adsorbate-free Ru (0001) facet, adsorbed product of the step SiMe3(NMe2) → SiMe3* + NMe2*, coverage 0.99 × 10¹⁴ cm⁻² / r²SCAN on r²SCAN+rVV10 geometries (remark: the product may have lower forms) / work function of the adsorbate-covered surface 4.11 eV
[SiO(OH)3]⁻ + C7H6O3 = [Si(C7H4O3)(OH)3]⁻ + H2O (aqueous), ligand, in any protonation state: salicylate / r²SCAN-D4/SMD//B3LYP-D4 with no outer waters (remark: not checked against measurements, and ωB97M-V/SMD's mean absolute error on binding constants is 8.1 log units) / decadic logarithm of Keq at 25 °C 4.4